compound & case & functional & remark & result \\
\hline
aqueous Cd–S oxidation reaction between H$_{2}$O$_{2}$ and the Cd(OH)(H$_{2}$O)$_{2}$–SH molecular cluster model of CdS & 3 further explicit waters, etchant at 1 mol/L, multistep oxidation & ωB97M-V/SMD//B3LYP-D4 & this method missed its lab check; probably too high, as this functional overestimates saddles with a long O-O bond; includes the metal's uptake of water; the metal may hold too few waters & electronic energy of the second transition state relative to the separated reactants (S-O forms, Cd-S breaks, O-O breaks and H transfer) 50.2 kJ/mol \\
wet-etch step in which H$_{3}$PO$_{4}$ in water breaks the Ga-P bond of the GaP cluster model Ga(OH)$_{2}$(H$_{2}$O)-PH$_{2}$ & 3 further explicit waters, etchant at 1 mol/L, a path on which the metal first binds the new group & ωB97M-V/SMD//B3LYP-D4 & this method missed its lab check; includes the metal's uptake of water; the metal may hold too few waters & electronic energy of the second transition state relative to the separated reactants (H transfer) -41.2 kJ/mol \\